{"compound": "(100) surface of HfF4", "system": "reaction Hf(SCH3)2* + F* + CH3SH(g) → Hf(SCH3)3* + HF(g) at a top Hf atom (originally bonded to 6 F), 1.52 nm² surface cell", "method": "ωB97M-V//r²SCAN+rVV10", "remark": "not checked against measurements; a state may be metastable", "ΔE of ligand uptake [eV]": 0.81}
{"compound": "unimolecular decomposition of CHF=CH to CHFC + H in the gas phase", "system": "parent molecule: 2-fluorovinyl radical", "method": "r²SCAN-D4//ωB97X-D3(BJ)", "remark": "not checked against measurements", "BDE(0 K) [eV]": 4.39}
{"compound": "clean (110) facet of W", "system": "MoO2Cl2 adsorbed on a full inhibitor layer of acetylacetone (enol) (bound by Hacac → C5H7O2* + ½ H2; 2.7 per nm²), surface cell area 1.48 nm², p = 10 Pa", "method": "transition-state theory on r²SCAN+rVV10", "remark": "not checked against measurements; it binds more strongly between the inhibitors; with estimated vibrations", "log10 of the equilibrium fractional coverage of the molecular (non-dissociated) precursor state at 400 °C, ignoring its reactions": -8.5}
{"compound": "CuAu-I ordered InGaAs2", "space_group": "P-4m2", "system": "interstitial H, an ordered alloy, in its lowest form at each charge", "method": "DFT-r2SCAN", "remark": "not checked against measurements", "minimum eigenvalue of the elastic dipole tensor P(q = +1), electron chemical potential at the VBM (positive for a defect that expands the host) [eV]": 3.2, "intermediate principal value of the elastic dipole tensor (positive = expansive) for charge state +1, Fermi level at the VBM [eV]": 5.1, "P_max(q = +1, EF = E_VBM), largest eigenvalue of the elastic dipole tensor (positive = expansion) [eV]": 9.3}